Fm-3m Ca(100) on a Pnma Ba3GeO(010) substrate was studied in r2SCAN+rVV10, where its shortest distance across the interface equals 2.25 Å and its interfacial dipole energy equals 1.41 eV.
Fm-3m PaN(100) on a Pnma NaMgF3(101) substrate was studied in r2SCAN+rVV10, where its shortest distance across the interface equals 2.35 Å and its interfacial dipole energy equals 1.24 eV.
Im-3m Mo(110) on an I-42d CuInTe2(110) substrate was studied in r2SCAN+rVV10, where its shortest distance across the interface equals 2.62 Å and its interfacial dipole energy equals 0.58 eV.
Within r2SCAN+rVV10, Cmcm ZrSi2(001) on a P-3m1 ZrS2(0001) substrate is found to have a shortest distance across the interface of 2.38 Å and an interfacial dipole energy of -0.96 eV.
Within r2SCAN+rVV10, Pm-3m ScAl3(111) on P63/mmc MoSe2(0001) is found to have a shortest distance across the interface of 2.78 Å and an interfacial dipole energy of -0.12 eV.
Within r2SCAN+rVV10, P4/mmm CoPt(001) on Fm-3m MnS(100) is found to have a shortest distance across the interface of 2.48 Å and an interfacial dipole energy of 1.37 eV.
P4/mmm PdHg(101) on a P63/mmc AgAlO2(11-20) substrate was studied in r2SCAN+rVV10, where its shortest distance across the interface equals 2.62 Å and its interfacial dipole energy equals 0.15 eV.
I4/mmm In(101) on an I4/mmm Tb2O2Te(101) substrate was studied in r2SCAN+rVV10, where its shortest distance across the interface equals 2.38 Å and its interfacial dipole energy equals 1.67 eV.
I41md NbAs(103) on an I-42d ZnCN2(110) substrate was studied in r2SCAN+rVV10, where its shortest distance across the interface equals 2.23 Å and its interfacial dipole energy equals -0.46 eV.
Within r2SCAN+rVV10, I4/m Ti5Te4(100) on I-43d Sc4C3(110) is found to have a shortest distance across the interface of 1.90 Å.
Within r2SCAN+rVV10, R-3c Ti2O3(01-12) on a P-1 HfZrO4(001) [baddeleyite (001)] substrate is found to have a shortest distance across the interface of 1.97 Å and an interfacial dipole energy of -0.83 eV.
Within r2SCAN+rVV10, P4/mbm YB4(100) on a Pnma BiCuS2(100) substrate is found to have a shortest distance across the interface of 1.84 Å and an interfacial dipole energy of 0.16 eV.
I4/mmm MoSi2(001) on a Fm-3m SrSe(100) substrate was studied in r2SCAN+rVV10, where its shortest distance across the interface equals 2.91 Å and its interfacial dipole energy equals 1.81 eV.
Within r2SCAN+rVV10, I4/mmm WSi2(110) on P-4m2 Si3Ge(110) [diamond structure (100)] is found to have a shortest distance across the interface of 2.42 Å and an interfacial dipole energy of -0.27 eV.
Pm-3m CuAu3(100) on an I4/mmm Cs2HgO2(001) substrate was studied in r2SCAN+rVV10, where its shortest distance across the interface equals 3.52 Å and its interfacial dipole energy equals 2.35 eV.
Within r2SCAN+rVV10, Fm-3m Ag(100) on a P63/m Ba4Ta2O9(0001) substrate is found to have a shortest distance across the interface of 3.23 Å and an interfacial dipole energy of 0.87 eV.